Calculated properties

| Formula | Space group | Functional | Result |
|---|---|---|---|
| LiNi2Al3 | P-3m1 | PBE | calculated density 4.55 g cm⁻³; energy relative to the most stable decomposition products 6 meV per atom; atomization energy per atom 4.10 eV/atom; Fermi-level density of states 0.29 per eV per atom |
| lithium monoboride | P63/mmc, no. 194 | r2SCAN | calculated density 1.36 g cm⁻³; atomization energy per atom 4.09 eV/atom; Fermi-level density of states 0.17 per eV per atom |
| Pd2CrTi2Mg | P4/mmm, no. 123 | r2SCAN | calculated density 6.98 g cm⁻³; energy relative to the most stable decomposition products 24 meV per atom; atomization energy per atom 4.25 eV/atom; Fermi-level density of states 0.49 per eV per atom |
| Lu2SnTe4 | Pnma | r2SCAN+rVV10 | calculated density 7.20 g cm⁻³; energy relative to the most stable decomposition products 46 meV per atom; atomization energy per atom 4.38 eV/atom |
| TaSCl3 | Immm, no. 71 | PBE | calculated density 3.39 g cm⁻³; energy relative to the most stable decomposition products 61 meV per atom; atomization energy per atom 4.31 eV/atom |
| Na14Bi5 | I4/m | r2SCAN | calculated density 4.18 g cm⁻³; energy relative to the most stable decomposition products 21 meV per atom; atomization energy per atom 1.88 eV/atom; Fermi-level density of states 0.49 per eV per atom |
| SiHS | R3, no. 146 | r2SCAN | calculated density 1.53 g cm⁻³; energy relative to the most stable decomposition products 43 meV per atom; atomization energy per atom 3.67 eV/atom |
| MnCu4Te4 | I-42m, no. 121 | r2SCAN | calculated density 6.46 g cm⁻³; energy relative to the most stable decomposition products 15 meV per atom; atomization energy per atom 3.28 eV/atom; Fermi-level density of states 0.47 per eV per atom |
| FeBaH8 | P4/nmm, no. 129 | r2SCAN | calculated density 3.62 g cm⁻³; energy relative to the most stable decomposition products 8 meV per atom; atomization energy per atom 2.78 eV/atom |
| UNaN2 | I41/amd, no. 141 | PBE | calculated density 8.21 g cm⁻³; energy relative to the most stable decomposition products 25 meV per atom; atomization energy per atom 5.45 eV/atom |
| Zr3UN4 | R-3m, no. 166 | r2SCAN | calculated density 9.30 g cm⁻³; energy relative to the most stable decomposition products -3 meV per atom; atomization energy per atom 7.08 eV/atom; Fermi-level density of states 0.41 per eV per atom |
| BiMgLa | I4/mmm, no. 139 | r2SCAN+rVV10 | calculated density 7.04 g cm⁻³; energy relative to the most stable decomposition products 87 meV per atom; atomization energy per atom 3.65 eV/atom; Fermi-level density of states 0.41 per eV per atom |